r2SCAN ΔSCF on r2SCAN+rVV10 geometries gives a surface Hf atom (bonded to 4 F and 4 O; 2.2 Å below the adsorbate-free surface's top heavy atom) beside intact adsorbed NH3 on fluorinated m-HfO2(-111) at a coverage of 18.3 F atoms nm⁻² (coverage 0.76 per nm²) (remark: its lab check passed, but had no case like this; the surface is metastable, as it has a lower form; a bond of the surface opens; less sure for a transition metal in a compound) a Hf 4f7/2 BE shift from the substrate signal of 1.08 eV, a Hf 4f7/2 initial-state shift vs. the substrate line of 0.74 eV and a final-state term of ΔE_B(Hf 4f7/2) relative to the substrate peak of 0.34 eV.